Calculated properties

| Crystal | Case | Theory | Remark | Additional s electron count in the atom's sphere compared with its defect-free value |
|---|---|---|---|---|
| low-density amorphous InGaZnO₄ (5.24 g/cm³) | Zn atom (with a share of the trapped electrons; neighbours O at 1.95, 1.99 and 2.03 Å; nearest metal Ga at 2.47 Å; 1.5 Å from the defect) at an O vacancy holding one H (charge -1; as H on metal; the missing O was bonded to 2 Ga and 1 Zn; nearest metals Zn at 1.5 Å, Ga at 1.7 Å, Ga at 2.1 Å, In at 3.3 Å and In at 3.8 Å) | r2SCAN meta-GGA | a learned potential made the glass; metals trap two of the electrons, and in HSE06 such forms are almost never as stable as charge +1 | 0.05 |